DFT results

Task: estimate the DFT (PBEsol) result for cubic Zr$_6$AgGa (Pm$\bar{3}$, No. 200).
Answer: volume per atom 20.2 A^3/atom